Computed values

We ran r2SCAN on HSE06 geometries on a defect pair of an arsenic monovacancy and a beryllium substitutional on gallium in zincblende gallium(III) arsenide (F-43m, #216) (charge -1, spin 1/2, about Cs symmetry, nucleus: As with 4 Ga at 2.44 to 2.52 Å, 5.95 Å from the atom with the most spin, mean of 2 alike) (remark: this charge is never the stable one) and found that its ⁷⁵As nuclear quadrupole coupling constant is 26.0 MHz and its N↑ − N↓ in the atom's Voronoi cell is 0.027 electrons.